Calculated properties

## non-crystalline In–Ga–Zn oxide with [In]:[Ga]:[Zn] = 1:3:6, Ga atom (neighbours O at 1.83, 1.83 and 1.86 Å; H at 1.63 Å; nearest metal Zn at 3.02 Å; 1.63 Å from the defect) at an O vacancy holding one H (charge +1; as H on metal; the missing O was bonded to 1 Ga and 2 Zn; nearest metals Ga at 1.8 Å, Zn at 1.9 Å, Zn at 2.3 Å, Zn at 2.6 Å and Ga at 3.3 Å)
HSE06 on r2SCAN geometries results
remark: such values missed their lab check; a learned potential made the glass
gallium-71 quadrupolar coupling C_Q: -8.0 MHz
asymmetry parameter η of the electric field gradient tensor: 0.30

## gas-phase ligand-exchange reaction MoO<sub>2</sub>Cl<sub>2</sub> + Zn(C<sub>2</sub>H<sub>5</sub>)<sub>2</sub> → MoO<sub>2</sub>(C<sub>2</sub>H<sub>5</sub>)Cl + Zn(C<sub>2</sub>H<sub>5</sub>)Cl
CCSD(T)//ωB97X-D3(BJ) results
remark: not checked against measurements
ΔH of reaction at 298 K: -49.8 kJ mol⁻¹

## HF adsorbed on β-Si3N4(0001) with 6.0 Si-H and 6.0 NH per nm², coverage 0.67 per nm², intact
r2SCAN+rVV10 results
remark: not checked against measurements
E<sub>slab</sub>+ads − E<sub>slab</sub> − E<sub>ads</sub>,free: -0.52 eV

## reactant complex (RC) for the insertion reaction MoCl<sub>5</sub> + SiF<sub>2</sub> → Mo(SiClF<sub>2</sub>)Cl<sub>4</sub> in the gas phase, multiplicity: doublet
PBE0-D3(BJ)//ωB97X-D3(BJ) results
remark: not checked against measurements
ΔH_298 with respect to the isolated reactants: -27.1 kJ mol⁻¹

## bare W(110), tetrakis(tert-butoxo)hafnium adsorbed on a full inhibitor layer of bis(dimethylamino)dimethylsilane (bound by SiMe2(NMe2)2 → SiC4H12N* + C2H6N*; 1.3 per nm²), 1.48 nm² cell
r2SCAN+rVV10 results
shortest distance from the molecule's Hf to an inhibitor's H: 3.15 angstrom
height of the precursor Hf atom above the topmost heavy atom of the undisturbed layer: 3.8 angstrom
total Bader charge of the adsorbed molecule: -0.01 e

## PH<sub>3</sub>* on Cu(111)
optB88-vdW//rev-vdW-DF2 results
remark: the same calculation in rev-vdW-DF2 missed its lab check
chemisorption or physisorption energy (negative if bound): -0.78 eV

## reaction HF* → F* + H* on Al-terminated θ-CuAl2(001) precovered with 10.9 F per nm², 1.46 nm² surface supercell
optB88-vdW//rev-vdW-DF2 results
remark: the same calculation in rev-vdW-DF2 missed its lab check on clean surfaces' barriers; the surface itself rearranges; the layer has a lower arrangement that the search missed; the barrier may be too high, as the path starts above the reactants' lowest state; counts from the reactant's rearranged layer; the top may be too high, as its layer is in a higher form than the reactant's; the search may have missed a lower arrangement of the layer; may include a further rebuilding of the surface; the saddle is mainly another motion than the bond's breaking
reverse E<sub>a</sub> relative to isolated adsorbed products: 2.79 eV

## gas-phase reaction Cu(iPr-amd) → Cu(CH3) + CH3CH(CH3)NC(CH3)NCHCH3, iPr-amd: N,N'-diisopropylacetamidinate
r2SCAN-D4//PBE0-D3(BJ) results
remark: not checked against measurements
molar reaction enthalpy at 298 K: 126.6 kJ mol⁻¹